Q: What does r²SCAN+D3(BJ)-ATM give for AlInBP3 (space group Cm) (remark: doubtful: it includes the strain energy of another functional's geometry)?
A: The formation energy is -0.33 eV/atom.

Task: estimate the SevenNet-0 (machine-learned potential) result for Mo2Hf2CN3 (space group P4/mmm).
Answer: bulk modulus 306 GPa

Task: estimate the DFT-PBEsol result for WSrBa2O6 (space group Fm-3m) (with the lattice vectors of Ba2CaWO6) (remark: without LO-TO splitting).
Answer: highest zone-center phonon frequency 915 cm-1

Q: What does AM05 give for D019 InTi3 (space group P63/mmc)?
A: The volume is 17.5 Å³/atom.